BEEF-vdW gives barium palladium germanide (BaPd2Ge) [R-3m] (remark: doubtful) a mean Fermi velocity of 5.309 10⁵ m/s.

MS0 gives titanium telluride (Ti3Te) [Pm-3m] (remark: doubtful) a mean Fermi velocity of 2.536 10⁵ m/s.

OFR2 predicts that intermetallic RhPt2Zn [Cmmm] (-4.5% biaxial strain in the (001) plane) has a mean Fermi velocity of 4.634 10⁵ m/s, an energy relative to the unstrained cell of 76.16 meV/atom and a mean in-plane stress, positive in tension of -17.31 GPa.

hybrid DFT (HSE06) gives intermetallic LaScZn2 [Fm-3m] a mean Fermi velocity of 3.627 10⁵ m/s.

MS0 predicts that intermetallic AgCu [P4/nmm] (on the lattice of RhCu) (remark: doubtful) has a mean Fermi velocity of 10.32 10⁵ m/s.

DFT (r2SCAN) predicts that face-centered cubic zinc (remark: doubtful) has a mean Fermi velocity of 14.21 10⁵ m/s and an energy relative to the hcp structure of 43.36 meV/atom.

DFT-PBEsol predicts that intermetallic Ba2SrNa [Cmmm] (on the lattice of Ba2SrCa) (remark: doubtful) has a mean Fermi velocity of 2.772 10⁵ m/s.

DFT (r2SCAN) predicts that intermetallic MgAg2Sn [P4/mmm] (remark: doubtful) has a mean Fermi velocity of 10.91 10⁵ m/s.

hybrid DFT (HSE06) gives ordered AlSb0.5As0.5 [P4/mmm] (-1.2% uniaxial strain along [110]) (remark: doubtful) a mean Fermi velocity of 7.640 10⁵ m/s.

OFR2 predicts that intermetallic PdAg [Pm-3m] has a mean Fermi velocity of 4.077 10⁵ m/s.

DFT (r2SCAN) predicts that Sn3C [R-3m] (remark: doubtful) has a mean Fermi velocity of 9.756 10⁵ m/s.

DFT-PBEsol gives Zn3Cd [Pm-3m] (remark: doubtful) a mean Fermi velocity of 13.05 10⁵ m/s.

r2SCAN+rVV10 gives tantalum zinc silicide (TaZnSi2) [P4/mmm] (on the lattice of TaZnAl2) (remark: doubtful) a mean Fermi velocity of 5.737 10⁵ m/s.

DFT (r2SCAN) predicts that intermetallic Ca3Al [Pm-3m] has a mean Fermi velocity of 2.460 10⁵ m/s, a shear modulus (Hill average) of 12.73 GPa, a Young's modulus (Hill average) of 32.80 GPa and a Poisson's ratio (Hill average) of 0.288.

BEEF-vdW predicts that intermetallic Y2AuIn [P4/mmm] (remark: doubtful) has a mean Fermi velocity of 3.905 10⁵ m/s.

rSCAN gives platinum copper antimonide (PtCuSb2) [P-3m1] (on the lattice of NiCuSb2) (remark: doubtful) a mean Fermi velocity of 8.604 10⁵ m/s.

DFT (LDA) gives intermetallic BaSrCuZn [R3m] (on the lattice of BaSrPtZn) (remark: doubtful) a mean Fermi velocity of 4.373 10⁵ m/s.

DFT (r2SCAN) predicts that SrPb2Bi [P4/mmm] (+1.6% biaxial strain in the (110) plane) has a mean Fermi velocity of 6.433 10⁵ m/s, an energy relative to the unstrained cell of 3.872 meV/atom and a mean in-plane stress, positive in tension of 1.180 GPa.

WC predicts that beta-zirconium monosilicide [Cmcm] (+1% biaxial strain in the (010) plane) (remark: doubtful) has a mean Fermi velocity of 4.415 10⁵ m/s.

DFT (LDA) predicts that CsCl-type RhMg [Pm-3m] has a mean Fermi velocity of 5.601 10⁵ m/s.

hybrid DFT (HSE06) gives GaAg3 [P-6m2] (remark: doubtful) a mean Fermi velocity of 9.878 10⁵ m/s.

AM05 gives IrPt3 [Pm-3m] (remark: doubtful) a mean Fermi velocity of 3.601 10⁵ m/s.

WC gives intermetallic BaLa [P-3m1] (remark: doubtful) a mean Fermi velocity of 2.261 10⁵ m/s.

hybrid DFT (HSE06) predicts that intermetallic BaAgSn [P-6m2] has a mean Fermi velocity of 7.139 10⁵ m/s, a shear modulus (Hill average) of 22.64 GPa, a Young's modulus (Hill average) of 56.07 GPa, an elastic constant C11 of 85.91 GPa, an elastic constant C12 of 25.30 GPa and an elastic constant C13 of 24.93 GPa.

DFT-PBEsol predicts that RhPtZnCd [Pmmm] (on the lattice of RhPtZnIn) (remark: doubtful) has a mean Fermi velocity of 5.536 10⁵ m/s.

DFT (LDA) predicts that ordered In0.5Al0.5 [Cmcm] has a mean Fermi velocity of 11.28 10⁵ m/s.

vdW-DF3-opt1 gives intermetallic Ag3Cu [Pm-3m] (remark: doubtful) a mean Fermi velocity of 9.868 10⁵ m/s.

AM05 predicts that intermetallic CdCuZn2 [P4/mmm] (remark: doubtful) has a mean Fermi velocity of 12.76 10⁵ m/s.

hybrid DFT (HSE06) gives Al1 Ge1 S2 [R-3m] (on the lattice of AlSnS2) a mean Fermi velocity of 6.481 10⁵ m/s.

DFT (r2SCAN) predicts that intermetallic Pt2CuAl [Pmmm] (remark: doubtful) has a mean Fermi velocity of 8.912 10⁵ m/s.

AM05 gives Cu3Au-type CrPt3 (remark: doubtful) a mean Fermi velocity of 2.990 10⁵ m/s.

WC gives Sc2RuNi [P4/mmm] (at 5 GPa) (remark: doubtful) a mean Fermi velocity of 3.884 10⁵ m/s.